Simulation summary

aluminum nitride, complex formed by a B dopant on an Al site and an interstitial H atom, charge 0, spin 1/2, about Cs symmetry, nucleus: Al with 4 N at 1.87 to 1.90 Å, 4.78 Å from the atom with the most spin, mean of 2 alike | DFT-HSE06 (remark: this charge is never the stable one; the isotropic part lacks core polarization) | principal ²⁷Al hyperfine value (smallest in size): 13.3 MHz | principal ²⁷Al hyperfine value (middle in size): 13.3 MHz | principal ²⁷Al hyperfine value (largest in size): 15.7 MHz